Computed values

Si2Cl6 adsorbate on hydroxylated hexagonal wurtzite ZnO(10-10) with surface densities of 3.0 nm⁻² terminal OH, 3.0 nm⁻² bridging OH and 3.0 nm⁻² H2O (coverage 0.75 per nm², reacted: split into Si2Cl5 (on O) and Cl (unbound), 1 Si-Cl bond opened) was studied in HSE06-D3//r2SCAN+rVV10 (remark: not checked against measurements; other products may be lower), where its reactive adsorption energy E_ads vs. gas-phase adsorbate (more negative = stronger binding) equals -2.13 eV.
Within RPBE-D3//r2SCAN+rVV10, MoO2Cl2 on a Si(100)-(2×1) slab whose dimer atoms each carry one Cl (coverage 0.85 per nm², reacted: MoO2Cl3 (with Cl from the surface, on Si)) (remark: not checked against measurements; other products may be lower) is found to have a reactive adsorption energy E_ads vs. gas-phase adsorbate (more negative = stronger binding) of -0.05 eV.
EtSH adsorbed on hydroxylated hexagonal La2O3(0001), with 10.0 OH per nm² (coverage 0.83 per nm², reacted: split into C2H5S (on La) and H (on O), 1 S-H bond opened) was studied in r2SCAN+rVV10 (remark: not checked against measurements; one of several forms of this termination; the surface is metastable, as it has a lower form; other products may be lower), where its reactive adsorption energy E_ads vs. gas-phase adsorbate (more negative = stronger binding) equals -1.17 eV.
Within HSE06-D3//r2SCAN+rVV10, ZnEt2 adsorbed on Si0.5Ge0.5(100), with OH on each dimer's Si and H on its Ge, on alternate sides of the row (coverage 0.82 per nm², reacted: split into ZnC2H5 (on Ge and O) and C2H5 (on Si), 1 Zn-C bond opened) (remark: not checked against measurements; one random arrangement of the alloy; other products may be lower) is found to have a reactive adsorption energy E_ads vs. gas-phase adsorbate (more negative = stronger binding) of -1.46 eV.